| crystal | system | theory | remark | result |
|---|---|---|---|---|
| surface-bound PF3 on the mixed Co/Si-terminated (110) plane of CoSi2 | 1.21 nm² cell | harmonic free energies on optB88-vdW//rev-vdW-DF2 | not checked against measurements; rough, and ignores reactions | equilibrium coverage (200 °C, under 10 Pa of PF3) 3.3 per nm²; equilibrium coverage (300 °C, under 10 Pa of PF3) 0.0 per nm²; equilibrium coverage (400 °C, under 10 Pa of PF3) 0.0 per nm² |
| gas-phase reaction Zn(thd)2 → Zn(thd) + thd | thd: 2,2,6,6-tetramethyl-3,5-heptanedionato | a collision-limit estimate on PBE0-D3(BJ) | not checked against measurements | log10 of an upper bound on the high-pressure rate constant in s⁻¹ (200 °C) -23.6; log10 of an upper bound on the high-pressure rate constant in s⁻¹ (300 °C) -15.6; log10 of an upper bound on the high-pressure rate constant in s⁻¹ (400 °C) -10.0 |
| CF3C(O)O on the (211) surface of rhodium | - | optB88-vdW//rev-vdW-DF2 | the same calculation in rev-vdW-DF2 missed its lab check | formation energy (against H2O(g), CH4(g), HF(g) and H2(g)) 3.10 eV |
| the reaction SiSiSi* → Si2* + Si* on Mo(110) | - | harmonic transition-state theory on RPBE//rev-vdW-DF2 | no saddle, as the path falls straight to the products | log10 of the forward rate constant in s⁻¹ (200 °C) 6.3; log10 of the forward rate constant in s⁻¹ (300 °C) 7.4; log10 of the forward rate constant in s⁻¹ (400 °C) 8.2; log10 of the backward rate constant in s⁻¹ (300 °C, per site at unit coverages) 6.1 |
| an isolated pair of neutral Y and Te atoms | lowest electronic state found, the interaction energy over the bare nuclei's repulsion | scalar-relativistic r2SCAN | not checked against measurements | screening function (0.35 Å apart) 0.0967; screening function (0.4 Å apart) 0.0759; screening function (0.45 Å apart) 0.0609; screening function (0.5 Å apart) 0.0500; screening function (0.6 Å apart) 0.0349; screening function (0.7 Å apart) 0.0242 |
| β-gallia | Ga-site Cr, charge 0, spin 3/2, on the Ga site with 6 O at a mean 2.00 Å, about Cs symmetry, nucleus: Ga with 4 O at 1.83 to 1.87 Å, 3.35 Å from the atom with the most spin, mean of 2 alike | PBEsol on HSE06 geometries | - | quadrupole coupling eQVzz/h of ⁶⁹Ga 14.9 MHz; net spin on the atom (in its Voronoi cell) 0.004 electrons |
| gas-phase reaction BH2(SiH3)⁻ → BH2 + SiH3⁻ | - | ωB97M-V//ωB97X-D3(BJ) | not checked against measurements | dissociation energy at 0 K 3.06 eV |
| a C dangling bond (backed by three Si, a C adatom over a second-layer C) near the interface of nitrided SiO2 on the polar faces of 4H-SiC | 0.4 Å into the amorphous SiO2 from interface 1, the Si face, (0001), of 4H-SiC against nitrided SiO2 | r2SCAN | one site in one model; shallow levels aren't counted | stable charge with the Fermi level at the VBM of 4H-SiC 1 e; stable charge with the Fermi level at the CBM of 4H-SiC 0.00 e |
| freestanding (101)-oriented tetragonal HfO2 (P42/nmc) thin film with a thickness of 5 cation layers | indexed on a 3.6 × 3.6 × 5.2 Å cell, at +1.5% biaxial strain, bare | r2SCAN+rVV10 | not checked against measurements; it may have no barrier to the lower form; only metastable | surface energy (mean of both faces, relative to the equally strained crystal) 1.62 J/m²; energy relative to the bulk monoclinic (P21/c) phase without strain 604.8 meV per cation; energy above the lowest structure found for this film 31 meV per cation; magnitude of the difference between its faces' vacuum levels 0.02 eV |
| the gas-phase ligand exchange TiI4 + Al(CH3)2Cl → TiClI3 + Al(CH3)2I | - | collision-limit rate theory on CCSD(T)//ωB97X-D3(BJ) | not checked against measurements; no saddle was found, and the real rate may be far lower | log10 of an upper bound on the rate constant in cm³ molecule⁻¹ s⁻¹ (100 °C, high-pressure limit) -10.2; log10 of an upper bound on the rate constant in cm³ molecule⁻¹ s⁻¹ (200 °C, high-pressure limit) -9.9; log10 of an upper bound on the rate constant in cm³ molecule⁻¹ s⁻¹ (300 °C, high-pressure limit) -9.8; log10 of an upper bound on the rate constant in cm³ molecule⁻¹ s⁻¹ (400 °C, high-pressure limit) -9.7 |
| gas-phase reaction HfMe(OMe)3 → Hf(OMe)3 + Me | - | r2SCAN-D4//PBE0-D3(BJ) | not checked against measurements | bond dissociation enthalpy at 298 K 299.0 kJ/mol |
| the gas-phase reaction CH3CH2OH + cyclo[CH2SiH2CH2SiH2] → CH3CH2OSiH2CH2SiH2CH3 | second reactant: a molecular model of a carbosilane ring of two Si; surface modeled: a low-k organosilicate | ωB97X-D3(BJ) | - | H-O distance (broken bond, in the product) 3.92 Å; H-O Mayer bond order (broken bond, in the product) 0.00; H-C distance (new bond in the product) 1.10 Å; H-C Mayer bond order (new bond in the product) 0.93; Si-O distance (new bond in the product) 1.65 Å; Si-O Mayer bond order (new bond in the product) 1.10 |
| HfBr4 on the bare ruthenium (0001) surface | coverage 0.99 per nm², intact | vdW-DF2 | the same calculation in r2SCAN+rVV10 missed its lab check | adsorption energy (negative if bound) -1.64 eV |
| amorphous Ga-Zn-O with Ga:Zn = 5:1 | O atom (bonded to 3 Ga; 3.87 Å from the defect) (the lower in coupling of 2 such) at an O vacancy holding two H (charge +2; as one H on metal and a hydroxyl; the missing O was bonded to 3 Ga; nearest metals Ga at 1.8 Å, Ga at 1.9 Å, Ga at 2.2 Å, Ga at 3.4 Å and Ga at 3.7 Å) | r2SCAN | such values missed their lab check; a learned potential made the glass | quadrupole coupling C_Q of ¹⁷O 5.36 MHz; field-gradient asymmetry η 0.38 |
| clean 2×1 Si(001) with all top-layer sites occupied by germanium | reaction SiH4(g) → SiH3* + H* (dissociative adsorption) at the two atoms of one dimer (bare Ge and bare Ge), 2.36 nm² cell | transition-state theory on HSE06-D3(BJ)//r2SCAN+rVV10 | r2SCAN+rVV10 missed its lab check on barriers | log10 of the rate of crossing the barrier in s⁻¹ (from the gas at 1 Torr, per free site, 400 °C) 1.5; log10 of the rate of crossing the barrier in s⁻¹ (from the gas at 1 Torr, per free site, 600 °C) 1.9; log10 of the rate of crossing the barrier in s⁻¹ (from the gas at 1 Torr, per free site, 800 °C) 2.3; log10 of the rate of crossing the barrier in s⁻¹ (from the gas at 1 Torr, per free site, 1000 °C) 2.5; log10 of the rate constant of crossing the barrier in s⁻¹ (from the adsorbed state, 400 °C) 7.6; log10 of the rate constant of crossing the barrier in s⁻¹ (from the adsorbed state, 600 °C) 8.6 |
| gas-phase reaction ZrCp2Cl2 → ZrCpCl2 + Cp | - | CCSD(T)//PBE0-D3(BJ) | not checked against measurements | bond dissociation enthalpy at 298 K 377.8 kJ/mol |